CsLi₃Pb₄Cl₁₂ in Im-3, cubic by r2SCAN+rVV10 → mean Bader charge (Cs) 0.88 e, mean Bader charge (Li) 0.92 e, mean Bader charge (Pb) 1.34 e, mean Bader charge (Cl) -0.75 e
Ba2Co4O7Cl in P-1 by r2SCAN+U → mean Bader charge (Ba) 1.59 e, mean Bader charge (Co) 1.48 e, mean Bader charge (Cl) -0.85 e, mean Bader charge (O) -1.18 e
Bi in Cmcm, orthorhombic by r2SCAN+rVV10 → mean Bader charge (Bi) 0.00 e
ZrHSeBr in R3m by r2SCAN+rVV10 → mean Bader charge (Zr) 2.01 e, mean Bader charge (H) -0.55 e, mean Bader charge (Se) -0.87 e, mean Bader charge (Br) -0.59 e
MgIrB in P-6m2, hexagonal by r2SCAN → mean Bader charge (Mg) 1.64 e, mean Bader charge (Ir) -1.87 e, mean Bader charge (B) 0.23 e
ZnSnAsP in R3m, rhombohedral by r2SCAN → mean Bader charge (Zn) 0.65 e, mean Bader charge (Sn) 0.84 e, mean Bader charge (As) -0.66 e, mean Bader charge (P) -0.83 e
BiN3S4Cl4 in P-1 by r2SCAN+rVV10 → mean Bader charge (Bi) 1.74 e, mean Bader charge (N) -1.60 e, mean Bader charge (S) 1.39 e, mean Bader charge (Cl) -0.63 e
Fe₆Si₅ in C2/m, monoclinic by r2SCAN → mean Bader charge (Fe) -0.05 e, mean Bader charge (Si) 0.06 e
AgBiGeTe₃ in P2₁/m, monoclinic by r2SCAN+rVV10 → mean Bader charge (Ag) 0.11 e, mean Bader charge (Bi) 0.76 e, mean Bader charge (Ge) 0.42 e, mean Bader charge (Te) -0.43 e
C₂H₈Cl₃CuN in P-1, triclinic by r2SCAN+rVV10 → mean Bader charge (N) -1.11 e, mean Bader charge (H) 0.18 e, mean Bader charge (Cu) 0.99 e, mean Bader charge (C) 0.26 e, mean Bader charge (Cl) -0.60 e
La₃Mg₇Sn₄ in C2/m, monoclinic by r2SCAN → mean Bader charge (La) 1.25 e, mean Bader charge (Mg) 1.01 e, mean Bader charge (Sn) -2.70 e
La2Ni3IrGe4 in P4mm by r2SCAN → mean Bader charge (La) 1.57 e, mean Bader charge (Ni) -0.38 e, mean Bader charge (Ir) -1.29 e, mean Bader charge (Ge) -0.18 e
TiTe2 in P63mc by r2SCAN+rVV10 → mean Bader charge (Ti) 1.48 e, mean Bader charge (Te) -0.74 e
Mg₃Ir₄Si in I4/mmm, tetragonal by r2SCAN → mean Bader charge (Mg) 1.62 e, mean Bader charge (Ir) -1.48 e, mean Bader charge (Si) 1.04 e
C-type Ce₂O₃ by r2SCAN+U → mean Bader charge (Ce) 2.09 e, mean Bader charge (O) -1.39 e
CaCuGa₄ in Cmcm, orthorhombic by r2SCAN → mean Bader charge (Ca) 1.34 e, mean Bader charge (Cu) -0.55 e, mean Bader charge (Ga) -0.20 e
Ba₂Au₄Zn₃Bi in P-4m2, tetragonal by r2SCAN → mean Bader charge (Ba) 1.35 e, mean Bader charge (Au) -0.89 e, mean Bader charge (Zn) 0.29 e, mean Bader charge (Bi) -0.01 e
WRh6Zn5 in Cmmm by r2SCAN → mean Bader charge (W) 1.14 e, mean Bader charge (Rh) -0.56 e, mean Bader charge (Zn) 0.44 e
Nb₆ZnSn in Cmmm, orthorhombic by r2SCAN → mean Bader charge (Nb) 0.29 e, mean Bader charge (Zn) -0.71 e, mean Bader charge (Sn) -1.02 e
Cs₃Re₂OCl₁₀ in I4/mmm, tetragonal by r2SCAN+rVV10 → mean Bader charge (Cs) 0.88 e, mean Bader charge (Re) 2.05 e, mean Bader charge (O) -0.91 e, mean Bader charge (Cl) -0.58 e
BaInIrO₆ in P312, trigonal by r2SCAN → mean Bader charge (Ba) 1.71 e, mean Bader charge (In) 1.97 e, mean Bader charge (Ir) 2.43 e, mean Bader charge (O) -1.02 e
Ti₂FePd₉ in P4/mmm, tetragonal by r2SCAN → mean Bader charge (Ti) 1.59 e, mean Bader charge (Fe) 0.83 e, mean Bader charge (Pd) -0.45 e
Ba2MgPd4Sn3 in P-4m2 by r2SCAN → mean Bader charge (Ba) 1.27 e, mean Bader charge (Mg) 1.44 e, mean Bader charge (Pd) -1.04 e, mean Bader charge (Sn) 0.06 e
Fe₂IrGa in P4/mmm, tetragonal by r2SCAN → mean Bader charge (Fe) 0.42 e, mean Bader charge (Ir) -1.21 e, mean Bader charge (Ga) 0.37 e
Ti2CuSi4 in Cmcm by r2SCAN → mean Bader charge (Ti) 1.28 e, mean Bader charge (Cu) -0.26 e, mean Bader charge (Si) -0.58 e
TaNbPd₂ in Pmmm, orthorhombic by r2SCAN → mean Bader charge (Ta) 0.93 e, mean Bader charge (Nb) 0.90 e, mean Bader charge (Pd) -0.91 e
ZnGa6Sn in P-1 by r2SCAN → mean Bader charge (Zn) 0.01 e, mean Bader charge (Ga) -0.02 e, mean Bader charge (Sn) 0.11 e
Pu₃SnC in Pm-3m, cubic by r2SCAN → mean Bader charge (Pu) 1.15 e, mean Bader charge (Sn) -1.64 e, mean Bader charge (C) -1.82 e
ScPd5Al4 in P4/mmm by r2SCAN → mean Bader charge (Sc) 1.54 e, mean Bader charge (Pd) -1.76 e, mean Bader charge (Al) 1.81 e
K₂NaIrH₆ in Fm-3m, cubic by r2SCAN → mean Bader charge (K) 0.79 e, mean Bader charge (Na) 0.85 e, mean Bader charge (Ir) 0.16 e, mean Bader charge (H) -0.43 e
TlTi₂F₇ in Cmmm, orthorhombic by r2SCAN+U → mean Bader charge (Tl) 0.92 e, mean Bader charge (Ti) 2.23 e, mean Bader charge (F) -0.77 e
Ni₅GeSb in P4/mmm, tetragonal by r2SCAN → mean Bader charge (Ni) -0.07 e, mean Bader charge (Ge) 0.07 e, mean Bader charge (Sb) 0.28 e